First-principles data

When Ti2SrBaO6 (space group Fm-3m) is calculated with GGA-PBEsol (remark: doubtful: the cell and its end members may not have kept one structure), the mixing energy relative to SrTiO3 and BaTiO3 in the Pm-3m structure is 5.669 meV/atom.